compound & space group & system & method & remark & result \\
\hline
C15 NaAu2(1 1 0) & - & top layer a half layer of Au, then NaAu & r2SCAN & - & azimuthally averaged tensile surface stress 0.4 N/m \\
orthorhombic YF3 & Pnma & interstitial Cu & r2SCAN with HSE06 band edges & further charges may be stable & zero-phonon line energy E_ZPL for capture of an electron by the defect with charge +2 5.94 eV; relaxation energy E_rel (electron capture, initial charge +2) 1.85 eV; mean phonon energy ħω for electron capture at q = +2 57 meV; Huang–Rhys factor (lower bound) for electron capture in the +2 charge state 32.6; classical barrier for nonradiative electron capture in the +2 charge state 2.26 eV; PL peak position for radiative electron capture by the +2 charge state 4.09 eV \\
Si & - & Al migration by the interstitial mechanism, diamond-cubic, charge +1 & RPA+ on r2SCAN's orbitals & r2SCAN's gap at that k-point is only 0.29 eV in one structure, and the RPA is unsure at small gaps & diffusion barrier (at least along [1 0 -1]) 1.21 eV \\
MgO & Fm-3m & B on Mg's site next to Ti on Mg's site & HSE06 & B_Mg–Ti_Mg(-2) has rearranged away from the named sites; the host may rearrange around B_Mg–Ti_Mg(-2); some electrons of B_Mg–Ti_Mg(-2) may be the host's own; B_Mg–Ti_Mg can rearrange into a lower defect & ε(-/2-) − Ev 5.84 eV; Ec − ε(-/2-) 0.70 eV \\
Mo5SiB2(1 0 1) & No. 140 & top layer a half layer of Mo, then Si & r2SCAN & - & E_vac − EF 4.27 eV \\
Eu4OBr6 & P63mc & (10-10) surface, ending in Br over 2 Br & r2SCAN+rVV10 & - & E_CBM − ESS (lowest unoccupied surface state) 0.12 eV; azimuthally averaged tensile surface stress 0.3 N/m \\
calcium titanate-type MgAl2O4(1 3 0) & - & top layer MgO, then 2 O, from the bulk band edges & r2SCAN & - & valence band maximum below the vacuum level 5.85 eV \\
CaHAsO4·2H2O & No. 9 & - & r2SCAN+rVV10 & - & 1L electron affinity 1.71 eV; layer thickness between outermost atomic planes 7.30 Å; basal spacing of the crystal 7.66 Å; closest atomic contact between neighboring layers 1.70 Å \\
AgCuZnSnSe4 & No. 82 & fluorine substitutional on selenium, at the allowed chemical potentials that minimize its formation energy & r2SCAN+rVV10 with HSE06 band edges & - & formation energy E_f of the defect with charge +1 for a Fermi level at the top of the valence band 0.96 eV; formation energy E_f of the defect with charge -1 for a Fermi level at the top of the valence band 1.90 eV \\
GaAl3P4 & No. 215 & aluminum vacancy defect & r2SCAN with HSE06 band edges & further charges may be stable & number of unpaired electrons per defect of charge +3 0.00; number of unpaired electrons per defect of charge +1 0.00; number of unpaired electrons per defect of charge -1 2; number of unpaired electrons per defect of charge -2 1; number of unpaired electrons per defect of charge -3 0.00 \\
Cu3TaTeSe3 & No. 160 & copper vacancy hopping, ion charge: 1, path: the easiest & HSE06 on a learned potential's paths & - & migration energy 1.04 eV \\
brownmillerite-type Sr2In2O5(0 1 0) & - & top layer a half layer of O, then O, from the bulk band edges & r2SCAN & - & E_vac − E_CBM 4.37 eV \\
half-Heusler ThPtSn(1 0 0) & - & top layer a half layer of Pt, then ThSn, from the bulk band edges & r2SCAN & - & E_vac − E_CBM 3.38 eV \\
rhombohedral CrBr3(01-15) & - & top layer Br, then Br & r2SCAN+U+rVV10 & - & atom-projected moment m of the Cr atoms closest to the surface 2.81 μB \\
KGeH3 & No. 11 & aluminum substitutional on germanium, in equilibrium with the host's decomposition products & r2SCAN with HSE06 band edges & - & formation energy for EF in the middle of the band gap 0.98 eV \\
ZnSe & - & Mo migration by the interstitial mechanism, zinc-blende, charge +3, unpaired electrons: 3 & RPA+ on HSE06's orbitals & this method missed its lab check & migration energy for three-dimensional diffusion 1.58 eV \\
Cs3AlP2(0 0 1) & No. 14 & top layer Cs, then Cs, P, Cs, P, Cs, Cs and Al & r2SCAN+rVV10 & - & change in distance of the outermost Cs atoms from the slab midplane on relaxation 0.00 Å \\
RbZn4(BO3)3(0 0 1) & No. 13 & top layer a half layer of RbBO, then O, from the bulk band edges & HSE06 & - & valence band maximum below the vacuum level 6.39 eV \\
LiNbCl6 & No. 148 & titanium substitutional on niobium, at the allowed chemical potentials that minimize its formation energy & r2SCAN+rVV10 with HSE06 band edges & The perfect crystal gains by a distortion that a defect or a carrier set off in another calculation, so it is probably unstable at 0 K, and these numbers are for the undistorted form & formation energy for EF in the middle of the band gap 1.16 eV \\
MgZn2(AsO4)2 & No. 14 & dysprosium substitutional on zinc & r2SCAN with HSE06 band edges & - & N_unpaired (excluding 4f, q = +1) 0.00; N_unpaired (excluding 4f, q = 0) 1; N_unpaired (excluding 4f, q = -1) 0.00 \\
Co2N & Pnnm & (101) surface, ending in Co over N & r2SCAN & - & E_vac − EF 4.05 eV \\
Pb2O(CO3) & No. 19 & pair of C_O and O_C antisite defects, charge: 0 & r2SCAN & ends as another defect, in which an exchanged atom lies far from the site that it was given & defect formation energy E_form of a closely spaced antisite pair 2.10 eV \\
TiFeRhAl & No. 216 & hydrogen interstitial defect & r2SCAN with HSE06 band edges & - & ε(+/0) − Ev 1.29 eV; Ec − ε(+/0) 0.00 eV \\
Ba2CaBi2 & No. 36 & lanthanum substitutional on calcium, at the allowed chemical potentials that minimize its formation energy & r2SCAN+rVV10 with HSE06 band edges & - & formation energy for EF in the middle of the band gap 0.72 eV \\